Calculated properties

DFT-PBE predicts that 3C-CSi (uniaxial strain ∥ [110]: -1%) has a hole eff. mass (directional harmonic avg.) of 0.504 m₀. In the lab, unstrained CSi (3C, F-43m) shows a hole mass of 0.45 m_e.
DFT-PBEsol predicts that Al2N4ScY (space group R-3m) has a hole eff. mass (directional harmonic avg.) of 0.450 m₀, a Voigt–Reuss–Hill shear modulus of 127.9 GPa, a polycrystalline Young's modulus (Hill) of 319.9 GPa, a C11 of 403.1 GPa and a C12 of 133.6 GPa.
DFT (LDA) gives CuAu-ordered Ga0.5Al0.5N (+2.4% biaxial (001) strain at constant perpendicular cell length) a hole eff. mass (directional harmonic avg.) of 0.517 m₀, an E(ε) − E(0) of 16.18 meV/atom and a half-trace of the in-plane stress tensor (compression negative) of 9.991 GPa.
DFT-PBEsol predicts that pyrite FeS2 (under 20 GPa pressure) (remark: doubtful: the gap is so narrow that the bands may be inverted) has a hole eff. mass (directional harmonic avg.) of 1.493 m₀.
DFT-PBEsol gives wurtzite ZnO (space group P63mc) (at 7.5 GPa) a hole eff. mass (directional harmonic avg.) of 0.423 m₀. In experiments on ZnO (wurtzite, P63mc) at ambient pressure, the hole mass is 0.59 m_e.
DFT-r2SCAN gives NaAs3 (space group R-3m) a hole eff. mass (directional harmonic avg.) of 0.126 m₀.
WC gives Mg2O4Si (space group Fd-3m) (uniaxial strain ∥ [001]: +1.6%) (remark: doubtful) a hole eff. mass (directional harmonic avg.) of 4.308 m₀.
GLLB-SC gives omeiite (As2Os) (space group Pnnm) (remark: doubtful) a hole eff. mass (directional harmonic avg.) of 1.620 m₀.